DFT results

- amorphous form of InGaZnO4, O atom (bonded to 1 In, 2 Ga and 1 Zn; 3.46 Å from the defect) at interstitial H (charge -1; as a hydroxyl; nearest metals Zn at 2.4 Å, Zn at 2.5 Å, Ga at 2.5 Å, Ga at 2.5 Å and In at 2.8 Å): r²SCAN (remark: such values missed their lab check; a learned potential made the glass; metals trap two of the electrons, and in HSE06 such forms are almost never as stable as charge +1) quadrupole coupling C_Q of ¹⁷O 2.02 MHz, field-gradient asymmetry η 0.40